Calculated properties

Calculations on CsRb₂Br₃ (No. 164) (at the lattice parameters of CsRb₂Cl₃) with DFT (r2SCAN) yield a minimum optical phonon frequency ω_min at the Γ point (imaginary modes negative) of 56.44 cm⁻¹.